DFT results

## tetragonal PdCoLaGe2 (space group I-4m2)
DFT-r2SCAN results
mean La Bader volume: 21.4 Å3
mean Co Bader volume: 14.5 Å3
mean Pd Bader volume: 19.3 Å3
mean Ge Bader volume: 18.9 Å3

## orthorhombic WNb5Ta6 (space group Immm)
DFT-r2SCAN results
compression modulus: 198 GPa

## Ag5Ga4 (space group I4/mmm)
DFT-r2SCAN results
imaginary part of the interband dielectric function at 3 eV: 5.8
imaginary part of the interband dielectric function at 5 eV: 2.9

## tetragonal Sn3Pt4Ba2Ge (space group P-4m2)
DFT-r2SCAN results
N(E_F) including spin-orbit coupling: 0.47 per eV per atom

## orthorhombic Al3Pd4Ba2 (space group Cmce)
DFT-r2SCAN results
Ba 5d partial density of states at the Fermi level per eV per Ba atom: 0.50
Pd 4d partial density of states at the Fermi level per eV per Pd atom: 0.18
Al 3p partial density of states at the Fermi level per eV per Al atom: 0.54

## Pd2Au6Ga (space group P-1)
DFT-r2SCAN results
imaginary part of the interband dielectric function at 0.5 eV: 70
imaginary part of the interband dielectric function at 0.75 eV: 27
imaginary part of the interband dielectric function at 1 eV: 13
imaginary part of the interband dielectric function at 1.25 eV: 9.9
imaginary part of the interband dielectric function at 1.5 eV: 11
imaginary part of the interband dielectric function at 2 eV: 11

## C18H14Cl2CoN4 (space group Pc)
r2SCAN+rVV10 results
formation enthalpy: -0.04 eV/atom

## orthorhombic PtPd5Mn2 (space group Pbam)
DFT-r2SCAN results
formation enthalpy: -0.39 eV/atom

## monoclinic Tc6Cs4Se13 (space group C2/c)
r2SCAN+rVV10 shifted to the HSE06 gap results
n_∞: 2.92
clamped-ion dielectric permittivity ε(∞): 8.52
n(589 nm): 3.52
optical anisotropy Δn in the long-wavelength limit: 0.118
birefringence value (Δn) at λ = 589 nm: 0.285
threshold energy for direct absorption of 1 per micrometer: 1.77 eV

## tetragonal SnHfMnO6 (space group P4_2nm)
DFT-HSE06 results
size of the largest magnetic moment inside any manganese atomic sphere: 2.67 μB

## monoclinic Pd2SrP3 (space group P2_1/c)
DFT-r2SCAN results
r2SCAN band gap without spin-orbit coupling: 0.29 eV

## cubic HgNi4Np (space group F-43m)
DFT-r2SCAN results
intensity reflection coefficient at 450 nm: 54 %
intensity reflection coefficient at 550 nm: 57 %
intensity reflection coefficient at 633 nm: 57 %
intensity reflection coefficient at 650 nm: 58 %

## cubic PbMgLi2 (space group Fm-3m)
DFT-r2SCAN results
computed electronic band gap: 0.00 eV

## orthorhombic Ti2CaO4 (space group Cmcm)
r2SCAN+U results
electron density-of-states effective mass: 3.5 m_0
effective density of states in the conduction band at 300 K: 1.7e+20 cm⁻³
splitting between the lowest CB and the next like-spin CB: 0.04 eV
effective hole mass: 7.2 m_0
valence band DOS mass: 10 m_0
effective density of states in the valence band at 300 K: 8.2e+20 cm⁻³

## Ca3Cu (space group P4/mmm)
DFT-r2SCAN results
d_NN(Ca–Cu): 3.09 Å
first-neighbor distance r(Ca–Ca): 3.41 Å

## triclinic Zr15N16 (space group P-1)
DFT-r2SCAN results
d_NN(Zr–N): 2.22 Å

## CeScSe3 (space group Cmcm)
DFT-r2SCAN results
saturation magnetic polarisation J_s: 0.093 T

## monoclinic MgCr3O13P3 (space group P2_1/m)
r2SCAN+U results
d(log moment)/d(log volume): 0.05
K: 73.9 GPa

## orthorhombic ZrLi2Rb2Te4 (space group C222)
r2SCAN+rVV10 results
K/G: 1.72
longitudinal acoustic velocity: 2.62 km s⁻¹
v_t: 1.50 km s⁻¹
average sound velocity: 1.66 km s⁻¹
Debye temperature T_D: 151 K
κ_L,min: 0.29 W/(m·K)

## RbTi2Cl7 (space group P21/m)
DFT-HSE06 results
computed electronic band gap: 2.77 eV

## orthorhombic Bi2TeSe2 (space group Immm)
r2SCAN+rVV10 results
electric field gradient V_zz at Se: 12.1 ×10²¹ V/m²
EFG asymmetry parameter η at the Se site: 0.38

## trigonal Fe2MnBa3O8 (space group P-3m1)
r2SCAN+U results
m_e* (∥ ab): 2.0 m_0

## LaZn3 (space group R-3m)
DFT-r2SCAN results
Drude plasma frequency: 4.20 eV
RMS Fermi velocity: 4.94 ×10⁵ m/s
ρ_0 × λ: 14.4 ×10⁻¹⁶ Ω m²
minimum plasma frequency: 3.97 eV
highest plasma frequency ω_p in any direction: 4.62 eV
ρλ product along the best axis: 12.5 ×10⁻¹⁶ Ω m²

## monoclinic PdFeTeO6 (space group C2)
r2SCAN+U shifted to the HSE06 gap results
n_∞: 2.60
clamped-ion dielectric permittivity ε(∞): 6.78
n(589 nm): 2.34
optical anisotropy Δn in the long-wavelength limit: 0.326
birefringence value (Δn) at λ = 589 nm: 0.529
threshold energy for direct absorption of 1 per micrometer: 1.43 eV